Calculated properties

## Cd3Al2Te6 (R3)
MACE-MPA-0 (machine-learned potential) results
lowest optical phonon frequency at Γ (imaginary shown as negative): 34.83 cm-1

## D0a TiCu3, -3% uniaxial strain along [010]
hybrid DFT (HSE06) results
calculated VBM–CBM gap: 0.00 eV

## Ti3HfAl8 (No. 156)
MACE-MPA-0 (machine-learned potential) results
mean atomic volume: 16.4 Å3/atom

## Mg5S4Se (No. 160)
PET-OMat-S (machine-learned potential) results
mean atomic volume: 23.8 Å3/atom

## W3ZrTi2N6 (No. 123)
hybrid DFT (HSE06) results
E_f: -0.74 eV/atom

## Ga3AlAs2Sb2 (No. 25), +1.6% biaxial strain in the (100) plane, other dimensions held
DFT-PBEsol results
remark: without LO-TO splitting
maximum zone-center phonon frequency (no LO-TO splitting): 334 cm-1

## Se2S (No. 5), +2.4% biaxial strain in the (010) plane, other dimensions held
HSE06+D3(BJ) results
calculated smallest direct gap: 2.087 eV

## SrLaAgSn (No. 216)
DFT (r2SCAN) results
unit-cell parameter a: 7.860 Å
volumetric mass density: 6.198 g cm⁻³
average nearest-neighbor distance ⟨dNN⟩: 3.403 Å

## Sn4Se5 (No. 87)
DFT (r2SCAN) results
E_f: -0.38 eV/atom

## Sc3InBi2O4 (No. 38)
DFT-PBEsol results
E_f: -2.20 eV/atom

## AuCu2PSe4 (No. 121)
DFT-PBEsol results
mean atomic volume: 21.2 Å3/atom

## Mg6IrRh2Cu3 (No. 12), at 6 GPa
PET-OMAD-S (machine-learned potential) results
remark: without LO-TO splitting
maximum zone-center phonon frequency (no LO-TO splitting): 372 cm-1

## BeZnCd2SeTe3 (No. 38)
PBEsol+U results
mean atomic volume: 27.6 Å3/atom

## PdPt2Te3Se3 (R3)
revTPSS results
remark: doubtful: it includes the strain energy of another functional's geometry
E_f: -0.32 eV/atom

## trirutile ZnTa2O6, -3% uniaxial strain along [001]
r2SCAN+D3(BJ) results
calculated smallest direct gap: 3.480 eV
lab value: unstrained ZnTa2O6 (Pbcn): band gap 4.36 eV

## ilmenite-type CaSnO3, -3% uniaxial strain along [11-20]
CAM-B3LYP results
lowest optical phonon frequency at Γ (imaginary shown as negative): 160.7 cm-1